Simulation summary

Calculations on the recoil ejection of Si(CH3) from the surface of non-crystalline SiO2 with Si-CH3 groups at 4.1 per nm² (single-trajectory MD, 30.63 eV recoil of the whole Si(CH3) group along the outward surface normal, 3 Si-O bonds to the surface, Si 2.25 Å below the highest atom, 1.45 nm² cell, 0 K, departing fragment including ligands taken along by the kicked atoms and excluding any that broke off) with r²SCAN molecular dynamics (remark: a learned potential made the glass) yield a magnetic moment within the departing fragment's atomic spheres (at 42.14 fs) of 0.45 μB.

Calculations on a pair made of a N interstitial and a S substitutional on C (N_i–S_C) in 4H-silicon carbide (C(h) site, total magnetization 1 μ_B (q = 0) and 0 μ_B (q = -1), metastable structure at q = -1) with r2SCAN (remark: one charge is never the lowest (negative U); one charge would lose its carrier to a band; such energies were too low in their lab check) yield a vertical photoionization energy (electron release from charge -1) of 0.21 eV and a vertical emission energy if radiative (hole capture at charge -1) of 2.40 eV.

Calculations on gaseous Hf(NMe2)2(OAc) (name: (acetato)bis(dimethylamido)hafnium) with ωB97M-V//ωB97X-D3(BJ) (remark: not checked against measurements) yield an adiabatic electron affinity of 0.31 eV.

With HSE06, we obtain for a pair made of a W substitutional on Hf and a Ga substitutional on Hf (W_Hf–Ga_Hf) in ordered Hf0.5Zr0.5O2 [Pc, monoclinic] (polar orthorhombic phase, Hf and Zr in alternate (001) planes, charge 0, spin 1/2, about C1 symmetry, nucleus: Zr with 7 O at 2.06 to 2.27 Å, 3.39 Å from the atom with the most spin) a net spin on the atom (in its Voronoi cell) of 0.007 electrons, a net s spin on the atom (in its PAW sphere) of 0.002 electrons and a net d spin on the atom (in its PAW sphere) of 0.005 electrons.

Calculations on CH3CH(CH3)OH* on Ir(111) bearing 2.5 pre-adsorbed N,N′-dimethylacetamidinate (Me-amd) ligands per nm² (1.61 nm² cell, Me-amd: N,N'-dimethylacetamidinate) with rev-vdW-DF2 (remark: this method missed its lab check on clean surfaces; the clean surface's cell may differ in width; it binds differently on the clean surface) yield a change in adsorption energy from the clean surface (positive if weaker) of 0.10 eV.

Calculations on AbA/BaB/AbA/BaB-stacked 4-layer WSe2 (stacking sequence read from the bottom up, capital letters denote anions) with optB86b-vdW (remark: not checked against measurements; sensitive to the choice of valence shells) yield an interlayer binding energy (per interface) of 25.40 meV/Å².

With RPBE//rev-vdW-DF2, we obtain for c-[C(CH2)CHCHCHCH]* + O* → c-[C(CH)CHCHCHCH]* + OH* on Rh(100) (remark: not checked against measurements) a reaction energy (each species adsorbed separately) of 0.29 eV.

Calculations on a C atom (bonded to 3 H and N; C-N 1.49 Å; one of 2 alike) of intact adsorbed ZrCp(NMe2)3 on bare (0001) face of beta-Si3N4 (coverage 0.67 × 10¹⁴ cm⁻²) with PBEsol ΔSCF on r²SCAN+rVV10 geometries (remark: not checked against measurements; the surface is metastable, as it has a lower form; partly dissociated, with a bond stretched by over 18%) yield a core-level C 1s binding-energy shift (relative to C bonded to 3 H and N in gaseous ZrCp(NMe2)3) of 0.33 eV.

With rev-vdW-DF2, we obtain for a bilayer of boron phosphide on WSSe (Se-W-S from the bottom) in AbA Ac stacking (sites lettered from the bottom, anions in capitals, strained to a common lattice) (remark: not checked against measurements; sensitive to the choice of valence shells) an energy relative to AbA Ba stacking of 27.06 meV per unit cell and an interlayer spacing between the facing atomic planes of 3.671 Å.

With PBE0-D3(BJ)//ωB97X-D3(BJ), we obtain for the gas-phase abstraction IrH(CO)4 + O → Ir(CO)4 + OH (remark: the same calculation in ωB97M-V missed its lab check on activation energies; strong spin-orbit coupling is left out) an activation enthalpy at 298 K (from separated reactants, triplet path) of -11.4 kJ/mol.

With TASK, we obtain for Si on Hf's site near the interface of monoclinic HfO2(001) on amorphous SiO2 (site bonded to 7 O atoms, 3.9 Å on the monoclinic HfO2 side of interface 1) (remark: one site in one model; includes a wider rearrangement of the stack; the same calculation in HSE06 missed its lab check) an effective correlation energy U (charge 0) of 4.15 eV.

With HSE06, we obtain for interstitially incorporated C close to where the Al2O3 film meets the 4H-SiC(0001) substrate (3.6 Å into the 4H-SiC from interface 2, the C face, (000-1), of 4H-SiC against Al2O3, bonded to 1 C + 3 Si at charge +2, bonded to 1 C + 3 Si at charge -2) (remark: one site in one model; this method missed its lab check) an isotropic C-13 hyperfine coupling of the atom with the most spin (charge state +1) of 90.5 MHz.

With r²SCAN+rVV10, we obtain for the reaction O-H* + AlMe3 → O-AlMe2* + CH4 (first ligand exchange) on chlorinated α-Al2O3(0001), 5.1 Cl (terminal) and 5.1 OH (bridging) per square nanometre (simulation box cross-sectional area: 1.37 nm2) a highest occupied level of the slab (before the step, relative to vacuum) of -8.76 eV, a lowest unoccupied level of the slab (before the step, relative to vacuum) of -2.81 eV, a highest occupied level of the slab (after the step, with any gaseous product gone, relative to vacuum) of -8.05 eV and a lowest unoccupied level of the slab (after the step, with any gaseous product gone, relative to vacuum) of -2.45 eV.

With r²SCAN molecular dynamics, we obtain for one impact of a neutral 15 eV Ar atom on chlorinated m-HfO2(-111) with 2.3 singly coordinated and 6.9 bridging Cl per nm² (incident along the normal, aimed at a point 0.1 Å from the highest atom, which is Cl, on a line that passes 0.07 Å from Cl 2.1 Å above the top and 0.70 Å from Hf 0.2 Å below the top, slab at 0 K) (remark: not checked against measurements; the total energy wasn't well conserved; one trajectory, not a mean) a kinetic energy of the reflected Ar of 0.70 eV and a share of its energy that the reflected Ar keeps of 4.7 %.

With DD-PBE0 on HSE06 geometries, we obtain for a pair made of a Mg substitutional on Ga and a Mg substitutional on Ga (Mg_Ga–Mg_Ga) in wurtzite gallium(III) nitride [P63mc, hexagonal] (charge -1, spin 1/2, about Cs symmetry, nucleus: Mg with 4 N at 2.01 to 2.10 Å, part of the defect, 2.1 Å from the atom with the most spin) (remark: the isotropic part lacks core polarization) an isotropic ²⁵Mg hyperfine coupling a of 4.80 MHz and an axial ²⁵Mg hyperfine coupling b (A∥ = a + 2b) of -1.34 MHz.

Calculations on ditungsten nitride [I41/amd, tetragonal] with r2SCAN (remark: not checked against measurements) yield a bulk ballistic conductance per area at 300 K (along [100]) of 0.879 ×10¹⁵ S/m².

With r2SCAN, we obtain for WC-type TaN with O substituted on N sites at the (10-11) twin boundary (N substitutional site, 3.4 Å off the boundary plane, 1 solute/0.90 nm²) (remark: not checked against measurements) a segregation energy from a substitutional site in bulk TaN (negative if bound) of -0.26 eV.

Calculations on the reaction Ni(EtCp)2(g) + 4 SiH2I2(g) → NiSi2(s) + 2 cyclo[C(CHCH3)CHCHCHCH](g) + 2 SiI4(g) + 5 H2(g) with ωB97M-V with measured sublimation enthalpies and rev-vdW-DF2's formation energy of the solid (remark: this method missed its lab check) yield a reaction enthalpy at 298 K of 0.33 eV.

Calculations on a Be substitutional on Ni (Be_Ni) in nickel monoaluminide [Pm-3m, cubic] (chemical potentials bounded by the elemental phases or spontaneous vacancy formation, competing compounds not considered) with PBEsol on r²SCAN geometries (remark: not checked against measurements) yield a solution energy (Ni-rich, Be from bulk Be) of 1.39 eV and a solution energy (Al-rich, Be from bulk Be) of 0.27 eV.

With PBEsol on rescaled r²SCAN geometries, we obtain for a substrate-free layer, 0.73 nm thick, parallel to the (100) plane of AlPt [P213, cubic] (6 atomic layers, both surfaces ending in Al/Pt, truncated 0.92 Å above the next Al/Pt layer, ordered top-side O adsorbate layer, 4.2 × 10¹⁴ atoms/cm²) a density of states at the Fermi level (per atom of the conductor) of 0.373 states/(eV atom).

With r2SCAN, we obtain for H diffusion along the (21-31) twin boundary in hcp Ru (remark: this method missed its lab check) a migration barrier of the interstitial H (along [-12-1-3]) of 0.20 eV and a migration barrier of the interstitial H (in the plane, perpendicular to [-12-1-3]) of 0.69 eV.

With r²SCAN+rVV10, we obtain for the reaction N-AlEt2* + NH2 → N-AlEt(CH2CH2)* + NH3 (hydrogen abstraction by a radical; following N-H* + AlEt3 → N-AlEt2* + C2H6; the grafted Al is bonded to one N and one NH2 of the surface) on AlN(10-10) passivated with one NH2 group per top-layer Al and one H atom per top-layer N (simulation box cross-sectional area: 0.93 nm2) a highest occupied level of the slab (after the step, with any gaseous product gone, relative to vacuum) of -4.02 eV, a lowest unoccupied level of the slab (after the step, with any gaseous product gone, relative to vacuum) of -1.60 eV and a change in the cell's outward dipole (after the step, with any gaseous product gone, from the surface before the step) of -0.07 e Å.

With r2SCAN, we obtain for ZrO2 [P21/c] (baddeleyite structure, axes a < b < c, β = 99°, in tension along [100], other stresses relaxed) a lowest phonon frequency (over a small supercell's wavevectors without the translations, negative if imaginary, at 11.9% tensile strain) of 1.24 THz.

Calculations on Zr on Ga's site next to a vacancy of O in beta-Ga2O3 [C2/m] (on the Ga site with 6 O neighbours at a mean 2.00 Å and the O site with 4 Ga neighbours at a mean 2.01 Å, net spin 1 μB at charge +2 and 0 μB at charge +1, in a metastable form at charge +2 and +1) with HISS + one-dimensional multiphonon theory with HSE06 coupling (remark: one charge is never the lowest (negative U); the pair isn't bound at some charges; from an extrapolated curve; such values missed their lab check badly, and real capture can be far faster) yield a direct multiphonon capture cross-section at 300 K (electron capture at charge +2) of 9.4e-15 cm².